First-principles data

r²SCAN+rVV10 gives ScTe2 (Immm) a ΔEf of -1.1 eV/atom.
r²SCAN+rVV10 gives Ag2SeO4 (Fddd, No. 70) a ΔEf of -0.6 eV/atom. Experimentally, it has a formation enthalpy of -396.22 kJ/mol (298 K).
DFT (r2SCAN) gives Th3As2N2 (C2/m, No. 12) a ΔEf of -1.8 eV/atom.
r²SCAN+rVV10 predicts that Ca3In2As4 (calcium indium arsenide) (Pnnm, No. 58) has a ΔEf of -1.0 eV/atom.
r²SCAN+rVV10 gives Ag2HgGeSe2S2 (C2, No. 5) a ΔEf of -0.2 eV/atom.
DFT (r2SCAN) gives D022-TiGa3 a ΔEf of -0.4 eV/atom.
DFT (r2SCAN) gives FeIr intermetallic (Pm-3m, No. 221) a ΔEf of -0.2 eV/atom.
r²SCAN+U predicts that TlMnF6 (thallium manganese fluoride) (P-1, No. 2) has a ΔEf of -2.4 eV/atom.